Computed values

LiCl (100) (Fm-3m)/TbNiSb (110) (F-43m) heterostructure by r2SCAN+rVV10 with HSE06 band edges (remark: 4f levels left out) => valence band discontinuity ΔE_v (positive if higher in the film) -4.82 eV, conduction band discontinuity ΔE_c (positive if higher in the film) 2.62 eV
P-4m2 Ga2AsP(100) [zincblende (110)] on I4mm Pb2ZrTiO6(110) [perovskite (100)] by r2SCAN+rVV10 with HSE06 band edges => valence band discontinuity ΔE_v (positive if higher in the film) 1.86 eV
BeO (11-20) (P63mc)/Er2O2Se (0001) (P-3m1) heterostructure by r2SCAN+rVV10 with HSE06 band edges (remark: 4f levels left out) => valence band discontinuity ΔE_v (positive if higher in the film) -3.19 eV, conduction band discontinuity ΔE_c (positive if higher in the film) 3.43 eV
NaF (100) (Fm-3m)/RuSi (100) (P213) heterostructure by r2SCAN+rVV10 with HSE06 band edges => valence band discontinuity ΔE_v (positive if higher in the film) -5.00 eV, conduction band discontinuity ΔE_c (positive if higher in the film) 3.14 eV
KCl (110) (Fm-3m)/As2Se3 (010) (P21/c) heterostructure by r2SCAN+rVV10 with HSE06 band edges => valence band discontinuity ΔE_v (positive if higher in the film) -1.73 eV, conduction band discontinuity ΔE_c (positive if higher in the film) 2.90 eV
AlF3 (10-14) (R-3c)/CdF2 (110) (Fm-3m) heterostructure by r2SCAN+rVV10 with HSE06 band edges => valence band discontinuity ΔE_v (positive if higher in the film) -0.960 eV, conduction band discontinuity ΔE_c (positive if higher in the film) 4.56 eV
LiCoO2 (0001) (R-3m)/NiPS3 (001) (C2/m) heterostructure by r2SCAN+rVV10 with HSE06 band edges => valence band discontinuity ΔE_v (positive if higher in the film) 0.339 eV, conduction band discontinuity ΔE_c (positive if higher in the film) 1.60 eV
RbI (100) (Fm-3m)/BeO (10-10) (P63mc) heterostructure by r2SCAN+rVV10 with HSE06 band edges => valence band discontinuity ΔE_v (positive if higher in the film) 2.39 eV, conduction band discontinuity ΔE_c (positive if higher in the film) -2.60 eV
MgO (100) (Fm-3m)/YNiBi (110) (F-43m) heterostructure, coincidence cell 2 by r2SCAN+rVV10 with HSE06 band edges => valence band discontinuity ΔE_v (positive if higher in the film) -3.92 eV, conduction band discontinuity ΔE_c (positive if higher in the film) 2.55 eV
Li3Sb (100) (Fm-3m)/MgO (100) (Fm-3m) heterostructure by r2SCAN+rVV10 with HSE06 band edges => valence band discontinuity ΔE_v (positive if higher in the film) 4.34 eV, conduction band discontinuity ΔE_c (positive if higher in the film) -1.32 eV
NaI (100) (Fm-3m)/CdTe (110) (F-43m) heterostructure by r2SCAN+rVV10 with HSE06 band edges => valence band discontinuity ΔE_v (positive if higher in the film) -1.28 eV, conduction band discontinuity ΔE_c (positive if higher in the film) 1.90 eV
KInTe2 (100) (I4/mcm)/InP (111)B (F-43m) heterostructure by r2SCAN+rVV10 with HSE06 band edges => valence band discontinuity ΔE_v (positive if higher in the film) 0.213 eV, conduction band discontinuity ΔE_c (positive if higher in the film) 0.441 eV